First-principles data

We ran r2SCAN on a neutral sulfur monovacancy (V_S) in Au1 Na1 S1 in P63/mmc, No. 194 (periodic cell with 24 atoms) (remark: doubtful) and found that its total magnetic moment per cell is 0.194 μB and its max. atomic spin moment ms is 0.024 μB.